Calculated properties

A lead atom occupying an indium lattice site (Pb_In) in AlIn [P4/mmm] (site fraction 1/16) was studied in DFT-PBE (remark: doubtful), where its substitution energy equals 0.17 eV. A 2D sheet of Hf4PtS8Se2 [Cm] (1-layer) was studied in HSE06@PBE, where its calculated band gap equals 1.61 eV. Within PBE+D3(BJ), a 2D sheet of CuSe [Pmmn] (4L) is found to have a work function of 4.89 eV. Measurements on BaTiO3 (tetragonal, P4mm) find a band gap of 3.3 eV. rhombohedral BaTiO3 was studied in DFT-HSE06, where its calculated band gap equals 3.74 eV. HfZrMo3W [R3m] was studied in DFT-PBE, where its density of states within about 0.4 eV of the Fermi level equals 0.576 states/eV per atom and its energy of mixing from HfZrW4 and HfZrMo4 in the F-43m structure equals 2.050 meV/atom. Within HSE06@PBE, Sn2SSe3 [Pm] is found to have a calculated band gap of 1.18 eV. A sheet of ZnAl2P2I2 [Fmm2] (1 layer) was studied in DFT (LDA) (remark: doubtful), where its ionization energy equals 5.14 eV. The (001) face of FeSb2 [Pnnm] (film thickness 7.8 Å) was studied in DFT-PBEsol (remark: doubtful), where its surface energy equals 1.30 J/m2. Within DFT-PBE, the (010) face of NbV [Cmmm] (film thickness 18.6 Å) is found to have a density of states within about 0.2 eV of the Fermi level of 1.499 states/eV per atom. Within CHGNet 0.3.0 (machine-learned potential), a 2D sheet of WMoTeS3 is found to have an energy of mixing from WMoS4 and WMoTe4 as such sheets of 28.43 meV/atom. The (111) face of NiCu2 [Fm-3m] (film thickness 9.5 Å) was studied in DFT-PBE, where its work function equals 4.98 eV. The (100) surface of α-PbO2 [Pbcn] (7.6 Å film) was studied in DFT-PBEsol, where its electron affinity equals 7.28 eV. A sheet of TaRhTe2S2 was studied in RPBE (remark: doubtful: it includes the strain energy of another functional's geometry), where its energy of mixing from TaRhTe4 and TaRhS4 as such sheets equals -46.27 meV/atom. An antimony atom occupying a molybdenum lattice site (Sb_Mo) (next to 6 S) in MoSSe [P-6m2] (site fraction 1/8) was studied in r²SCAN+D3(BJ) (remark: doubtful), where its net spin moment of the cell equals 0.188 μB and its largest spin moment on one atom equals 0.041 μB. Within DFT-PBEsol, the (010) face of Ti2Al2CN [Imm2] (film thickness 4.2 Å) is found to have a mean distance to the nearest neighbour of 2.047 Å, a distance between the film's outermost nuclei of 2.387 Å and a shortest distance between two atoms of 2.012 Å. Hf5CP3N [Cm] was studied in LAK (remark: doubtful: it includes the strain energy of another functional's geometry), where its energy of mixing from Hf5CN4 and Hf5CP4 in the I4/m structure equals 122.9 meV/atom. Experimentally, MoTe2 (P63/mmc) has an ionisation energy of 4.9 eV ((0001) face, photoemission). A 2D sheet of 2H-MoTe2 [P63/mmc] (3L) was studied in rSCAN, where its ionization energy equals 4.98 eV. Neutral hydrogen in an interstitial position (H_i) in Sn2Si5Ge7 [Imm2] (28-site supercell, all Δμ = 0 relative to the elemental phases) was studied in DFT-PBE (remark: doubtful: it includes the strain energy of another functional's geometry), where its defect formation energy equals 1.34 eV. Within DFT-r2SCAN, Sn3Si2C4Ge [P1] is found to have a calculated band gap of 0.83 eV. A (11-20) film of KBiS2 (about 10 Å thick, with Ag for the outermost K) was studied in WC, where its electron affinity equals 4.53 eV. Within DFT (LDA), a neutral aluminum vacancy (V_Al) (site 2 of 3) in Ga2Al3As5 [Cm] (30-atom supercell) is found to have a calculated widest gap near the Fermi level of 0.563 eV and a calculated gap between filled and empty levels of 0.000 eV. The (100) face of Ge2Si3 [C2/m] (9.8 Å thick hydrogen-passivated film) was studied in PBE0@PBE, where its calculated smallest direct gap equals 2.248 eV. The (11-20) face of FePd [R-3m] (film thickness 5.4 Å) was studied in DFT (LDA), where its density of states within about 0.2 eV of the Fermi level equals 0.895 states/eV per atom, its spin polarisation near the Fermi level equals -69.23 % and its largest spin moment on one atom equals 3.054 μB. A neutral gallium vacancy (V_Ga) in GaSb [P3m1] (36-atom cell, Sb-rich growth conditions) was studied in PET-OMAD-S+D3(BJ) (machine-learned potential), where its defect formation energy equals 1.68 eV.